Calculated properties

1. SrHfNi₄Si₄ (C2/m), under biaxial strain of -1.5% in the (010) plane: PBEsol DOS near EF (about ±0.2 eV) 0.607 states/eV per atom, strain-induced change in total energy 5.560 meV per atom, average of the two in-plane principal stresses (tension taken as positive) -4.181 GPa